GeTiO4 in Cmmm by CAM-B3LYP → computed min. direct gap 6.046 eV
LiRhS2 in P-3m1 by vdW-DF-cx → E_form -1.02 eV per atom
LaCuMnGe2 in I-4m2 by r²SCAN (remark: without LO-TO splitting) → ω_max(Γ) 246 cm-1
Sn6SiC in P3m1 by r²SCAN (remark: without LO-TO splitting) → ω_max(Γ) 532 cm-1
Ca2MgH6 in P-3m1 by WC → E_form -0.46 eV per atom
Ca2PtAu5Al4 in Cmmm by GGA-PBEsol → volume per atom 18.8 Å^3/atom
Ga3AlN2As2 in Cm by DFT-LDA → volume per atom 16.1 Å^3/atom
LuAlTa2O8 in Imm2 by GGA-PBEsol → θ_D from elastic constants 498.2 K
Au3Ag4 in Immm, +3.6% uniaxial strain along [010] by MACE-MPA-0 (machine-learned potential) → volume per atom 18.1 Å^3/atom
scandium tribromide in R-3 by SCAN+rVV10 → volume per atom 29.8 Å^3/atom
ZnMoPt6 in P4/mmm by r²SCAN → E_form -0.36 eV per atom
InAlGa2O6 in Cm by r²SCAN (remark: without LO-TO splitting) → ω_max(Γ) 753 cm-1
Zr2TiS5Se in Cm by vdW-DF-cx → harmonic average of the effective mass of holes over crystal directions 0.366 mₑ
AlSiCN in P3m1 by HSE06+BSE → refractive index at 589 nm including excitonic effects 2.501
In3Se2S2 in C2/m, -3% biaxial strain in the (001) plane by GGA-PBEsol (remark: without LO-TO splitting) → ω_max(Γ) 247 cm-1
ordered Zn0.5Cd0.5O in I-42d, at 12 GPa by GGA-PBEsol → volume per atom 11.6 Å^3/atom
Ta3Sn in Pm-3n, -0.5% uniaxial strain along [111] by GGA-PBEsol (remark: doubtful: a reported test of magnetic order or of stability may not show what is said of it) → strain-induced change in total energy -0.336 meV atom⁻¹, tension-positive uniaxial stress 0.732 GPa
InAlPAs in Pmm2, -0.75% uniaxial strain along [001] by r²SCAN → lowest q = 0 optical phonon frequency ν_opt (minus sign if imaginary) 50.29 cm-1
ZrNbP in I4/mmm by r²SCAN → D_calc 6.883 g/cc, nearest-neighbor distance averaged over all atoms 2.701 Å, a-axis lattice constant 3.818 Å, unit-cell edge length c 14.24 Å, mean P-site bond distance (CN = 9) 2.731 Å
ordered PbSe0.5Te0.5 in P4/nmm, +2.4% biaxial strain in the (001) plane by HISS → lowest q = 0 optical phonon frequency ν_opt (minus sign if imaginary) -64.48 cm-1
Zr2Co2FeNi in C2/m, on the lattice of Zr2Co2NiPd by SevenNet-0 (machine-learned potential) (remark: without LO-TO splitting) → ω_max(Γ) 236 cm-1
Sr4Po3S in Pm-3m by DD-r2SCANH → computed min. direct gap 3.023 eV
CaBiF5 in C2/c by GGA-PBEsol → highest Γ-point phonon frequency of the simulation cell 426.5 cm-1
CsSnH in Ama2 by AM05 → bulk modulus B 11 GPa